DFT results

Crystal, Symmetry, System, Functional, Remark, Result
underdense amorphous InGaZnO4 of density 5.24 g/cm³, -, "O atom (bonded to 2 Ga and 1 Zn; 3.86 Å from the defect) at an O vacancy (charge +2; the missing O was bonded to 1 In, 1 Ga and 1 Zn; nearest metals In at 2.6 Å, Zn at 2.9 Å and Zn at 3.4 Å)", r2SCAN meta-GGA, such values missed their lab check; a learned potential made the glass; includes a lasting rearrangement of the glass, quadrupole coupling C_Q of ¹⁷O 5.23 MHz; field-gradient asymmetry η 0.37
a-Si3N4 slab terminated by NH2 (4.3 nm⁻²) and NH (4.3 nm⁻²), -, "reaction [CHO2]* + Hf(NMe2)4 → NMe2* + [CHO2]Hf(NMe2)3 (Hf(NMe2)4 = tetrakis(dimethylamido)hafnium) at a full inhibitor layer of HCOOH (bound by HCOOH + NH2* → CHO2* + NH3; 4.3 per nm²), A = 1.16 nm², P = 10 Pa", transition-state theory on optB88-vdW//r²SCAN+rVV10, not checked against measurements; an unconfirmed saddle; its edge-sharing tetrahedra may be unusually reactive; one patch of a glass that a learned potential made; other bonds change too; the slab has a lower form; with estimated vibrations, "log10 of the net rate per site in s⁻¹, ignoring competing reactions (150 °C) -1.8; log10 of the net rate per site in s⁻¹, ignoring competing reactions (250 °C) -2.4; log10 of the net rate per site in s⁻¹, ignoring competing reactions (350 °C) -2.9"
"BF3 on unpassivated, bare Ru(0001)", -, "undissociated, 0.99 molecules/nm²", r²SCAN+rVV10, -, shortest bond from adsorbate B to surface Ru 2.58 Å; shortest bond from adsorbate F to surface Ru 2.39 Å; largest change in B-F bond length on adsorption 0.064 Å
Si-N bond scission by aqueous HF in Si(NH2)2F-NHSiH3 (a model cluster for Si3N4), -, "no further explicit waters, etchant at 1 mol/L, associative path", DLPNO-CCSD(T)/CBS//B3LYP-D4 plus ωB97M-V/SMD solvation, "this method missed its lab check; the change with temperature is unreliable; probably overstates the barrier, as another protonated group would leave first; ωB97M-V's Si-N barriers are far below those from measured etch rates", "log10 of the Eyring rate per bond in s⁻¹ (80 °C, 1 mol/L of etchant) -6.9"
"adsorbed N2H4 on the hydroxylated (-111) surface of monoclinic HfO2, with 2.3 terminal and 2.3 bridging OH groups per nm²", -, "undissociated, 0.76 molecules/nm²", r²SCAN+rVV10, -, deformation energy of the surface 0.21 eV; deformation energy of the adsorbate 0.02 eV; interaction energy of the deformed adsorbate and surface -1.98 eV; nonlocal dispersion term of the adsorption energy -0.24 eV; zero-point energy change on adsorption 0.11 eV; highest harmonic wavenumber of the adsorbate 3521 cm-1
"aqueous conversion of [Ni(NH3)2(OH)(H2O)3]⁺ (octahedral, triplet) to [Ni(NH3)2(OH)(H2O)2]⁺ (square pyramidal, triplet)", -, water in the balanced reaction taken as liquid, ωB97M-V/SMD//B3LYP-D4 with no outer waters, not checked against measurements, standard Gibbs energy change at 25 °C 5.5 kJ/mol
"Pca2₁ Hf0.5Zr0.5O2 with 12.5% Er on cation sites, compensated by vacancies on 3.12% of O sites", -, "stress-free, one Hf14Zr14Er4O62 SQS, monodomain, 1 = long axis, 3 = polarization direction with fluorite as the nonpolar reference", DFT-LDA, not checked against measurements; functionals disagree widely, piezoelectric constant e33 -0.76 C/m²
bare Mo(110) surface, -, "ordered monolayer of the thiol C12H23F3S (R-SH → RS* + ½ H2, R = 12,12,12-trifluorododecyl), grafting density 3.58 molecules/nm², 1 per simulation cell", optB88-vdW on rev-vdW-DF2 geometries, not checked against measurements; noisy by about 0.05 eV, work function of the uncoated surface 4.85 eV
wurtzite Al0.67Sc0.33N with Y on 8.33% of the cation sites, -, "stress-free, one quasi-random Al28Sc16Y4N48 cell", GGA-PBEsol, -, longitudinal sound speed along c at open circuit 7.99 km/s
4H-SiC, P63mc, "interstitial C next to interstitial O, in its lowest form at each charge", HSE06 hybrid DFT, not checked against measurements, "change in formation energy at a hydrostatic volume change of -1.5% (charge +1, Fermi level at the valence band top) 405 meV; change in formation energy at a hydrostatic volume change of +1.5% (charge +1, Fermi level at the valence band top) -391 meV; change in formation energy at -2% biaxial strain in the (001) plane (charge +1, Fermi level at the valence band top) 593 meV; change in formation energy at +2% biaxial strain in the (001) plane (charge +1, Fermi level at the valence band top) -398 meV; change in formation energy at -1% strain under uniaxial stress along [100] in the most favourable orientation (charge +1, Fermi level at the valence band top) 70 meV; change in formation energy at +1% strain under uniaxial stress along [100] in the most favourable orientation (charge +1, Fermi level at the valence band top) -113 meV"
tetragonal LaPt2Ge2, -, DFT-r2SCAN optimised crystal structure, HSE06 + Boltzmann transport with a constant mean free path, the same calculation in r2SCAN missed its lab check; so anisotropic that a polycrystal's value can lie far from the mean, ordinary weak-field Hall coefficient at 295 K (negative if electron-like) (field along a) 2.61 ×10⁻¹⁰ m³/C; ordinary weak-field Hall coefficient at 295 K (negative if electron-like) (field along c) -1.14 ×10⁻¹⁰ m³/C; ordinary weak-field Hall coefficient at 295 K (negative if electron-like) (averaged over directions) 1.36 ×10⁻¹⁰ m³/C
"O3 adsorbed on TiN(111), with a full layer of NH in the places of the next N", -, "coverage 1.08 per nm², intact", rev-vdW-DF2, "an idealized termination; at best metastable, as a reacted form is lower in r2SCAN+rVV10; a bond of the surface opens", shortest bond from adsorbate O to surface Ti 1.96 Å
aqueous-phase reaction between HF and Si2H6 forming SiH3F and SiH4, -, "1 M in pure H2O, no dissociation, no explicit solvent waters", ωB97M-V/SMD//B3LYP-D4, checked against only a few measurements; the continuum hydrates HF too weakly, Gibbs energy of reaction at 25 °C -116.2 kJ/mol; electronic energy of reaction -111.5 kJ/mol
Cu, Fm-3m, "Rh on Cu's site at the 1/2⟨110⟩ 60° dislocation, Burgers vector 1/2⟨110⟩, line along ⟨110⟩, glide plane (111), one defect per 7.6 Å of line", GGA-PBEsol, -, distance from Rh to its nearest atom (in the bulk) 2.54 Å; Löwdin charge of Rh (in the bulk) -0.42 e
one N atom replacing one O atom in amorphous In-Zn oxide (In:Zn atomic ratio 5:1), -, "O site originally coordinated by three In at 2.09, 2.10 and 2.16 Å, Fermi level at the CBM, relative to ½N2 and ½O2", HSE06 hybrid DFT, "a learned potential made the glass; not checked against measurements, and a related check on crystals missed; one site in one model; may include the glass's own relaxation", formation energy (charge +1) 4.66 eV; formation energy (charge -1) 4.33 eV
*CH3N(CH)CH3 → *CH3N(CH)CH2 + *H over Ir(111), -, -, harmonic transition-state theory on r²SCAN+rVV10//rev-vdW-DF2, the same calculation in rev-vdW-DF2 missed its lab check on barriers, "log10 of the forward rate constant in s⁻¹ (200 °C) 5.5; log10 of the forward rate constant in s⁻¹ (300 °C) 6.8; log10 of the forward rate constant in s⁻¹ (400 °C) 7.7; log10 of the backward rate constant in s⁻¹ (300 °C, per site at unit coverages) 4.2"